We ran r2SCAN+rVV10 on the reaction O-H* + O-SiH2(NEt2)* → (O)2SiH2* + HNEt2 (later ligand exchange; following O-H* + SiH2(NEt2)2 → O-SiH2(NEt2)* + HNEt2; the grafted Si is bonded to one O of the surface) on non-crystalline InGaZnO₄ with 6.9 surface OH per nm² (1.16 nm² cell) (remark: one patch of a glass that a learned potential made) and found that its transition-state interatomic distance of the H–N bond made in the reaction is 1.04 Å, its transition-state interatomic distance of the Si–O bond made in the reaction is 2.04 Å, its R(O-H) in the transition-state geometry, bond broken is 1.84 Å, its R(Si-N) in the transition-state geometry, bond broken is 1.98 Å and its lower bound on ν_imag at the transition state is 68 cm-1. We ran r2SCAN+rVV10 on the reaction O-[C4H12NSi]* + Ru(dmpd)2 → O-Ru(dmpd)* + [C4H12NSi]dmpd (Ru(dmpd)2 = bis(2,4-dimethylpentadienyl)ruthenium) at a full inhibitor layer of bis(dimethylamino)dimethylsilane (bound by SiMe2(NMe2)2 + H* → SiC4H12N* + C2H7N; 2.1 per nm²), less one molecule per cell, on non-crystalline SiO₂ with 4.1 surface OH groups per square nanometer (1.45 nm² cell) (remark: not checked against measurements; from a constrained structure, not a true saddle; one patch of a glass that a learned potential made; the reference layer relaxed to a lower form; the slab has a lower form) and found that its apparent activation energy relative to the separated reactants is 3.90 eV and its activation barrier from the adsorbed state is 4.68 eV.